First-principles data

compound & space group & case & functional & remark & minimum N-V distance [Å] & distance from N to the nearest ideal V lattice site [Å] & N jump distance [Å] \\
\hline
V & Im-3m & N migration by the interstitial mechanism, at the highest saddle for diffusion in three dimensions, N next to 4 V & r²SCAN & run without spin, though r2SCAN would give the crystal moments & 1.91 & 1.67 & 1.49 \\